Ti₄Ge₇TcF₃₂ in P1
functional: r2SCAN+U+rVV10
remark: the magnetic order is undecided
max. atomic moment: 3.57 Bohr magnetons
saturation magnetisation μ_0M_s: 0.10 T
energy change from FM to the most stable non-FM ordering: -1 meV per magnetic atom

Mg2MoO4 in Fd-3m
functional: r2SCAN+U
max. atomic moment: 1.03 Bohr magnetons
saturation magnetisation μ_0M_s: 0.00 T
energy change from FM to the most stable non-FM ordering: -1 meV per magnetic atom

VTe₃ in Cmcm
functional: r2SCAN+rVV10
max. atomic moment: 1.06 Bohr magnetons
saturation magnetisation μ_0M_s: 0.00 T
unsigned degree of spin polarisation at E_F: 0.00 %
energy change from FM to the most stable non-FM ordering: -19 meV per magnetic atom

V17S32 in C2/m
functional: DFT (r2SCAN)
max. atomic moment: 1.76 Bohr magnetons
saturation magnetisation μ_0M_s: 0.28 T
unsigned degree of spin polarisation at E_F: 100 %
energy change from FM to the most stable non-FM ordering: 5 meV per magnetic atom

ScFeRh₂ in Fm-3m
functional: DFT (r2SCAN)
max. atomic moment: 3.53 Bohr magnetons
saturation magnetisation μ_0M_s: 0.90 T
unsigned degree of spin polarisation at E_F: 57 %
energy change from FM to the most stable non-FM ordering: 123.5 meV per magnetic atom

CoIrSi in Pnma
functional: DFT (r2SCAN)
max. atomic moment: 1.45 Bohr magnetons
saturation magnetisation μ_0M_s: 0.44 T
unsigned degree of spin polarisation at E_F: 22 %
energy change from FM to the most stable non-FM ordering: 6 meV per magnetic atom

Ca₂Ti₅O₉ in Pmm2
functional: r2SCAN+U
max. atomic moment: 0.69 Bohr magnetons
saturation magnetisation μ_0M_s: 0.00 T
energy change from FM to the most stable non-FM ordering: -104 meV per magnetic atom

Gd₂ScGaO₆ in P2₁/c
functional: hybrid DFT (HSE06)
max. atomic moment: 6.87 Bohr magnetons
saturation magnetisation μ_0M_s: 0.00 T
energy change from FM to the most stable non-FM ordering: -1 meV per magnetic atom